Calculated properties

Crystal & System & Method & Energy of substitution [eV] \\
\hline
wurtz-kesterite Li$_2$Se$_4$SnZn & silver-for-lithium substitution (site 1 of 2), 1-in-8 replacement & r2SCAN meta-GGA & 2.04 \\